Simulation summary

Calculations on Ni lattice sites left vacant at random in NiSi (nickel monosilicide) (No. 62) (3.1 per 100 lattice sites, or 6% of the Ni sites) with PBEsol yield a typical Ni–Ni nearest-neighbor distance of 2.62 Å, a typical distance d(Ni–Si) to the closest Si atom of 2.26 Å and a typical Si–Si nearest-neighbor distance of 2.63 Å.

With PBEsol, we obtain for Ni lattice sites left vacant at random in NiSi<sub>2</sub> (nickel disilicide) (No. 225) (5.8 per 100 lattice sites, or 17% of the Ni sites) a typical Ni–Ni nearest-neighbor distance of 3.73 Å, a typical distance d(Ni–Si) to the closest Si atom of 2.31 Å and a typical Si–Si nearest-neighbor distance of 2.56 Å.